r2SCAN+rVV10 predicts that Mo(C6H6)2/Co(0001), clean surface (1.19 intact molecules per nm²) (remark: partly dissociated, with a bond stretched by over 18%) has a maximum change in Mo–C bond length upon adsorption of 2.257 Å, a largest change in C-C bond length on adsorption of 0.088 Å and a maximum change in C–H bond length upon adsorption of 0.027 Å.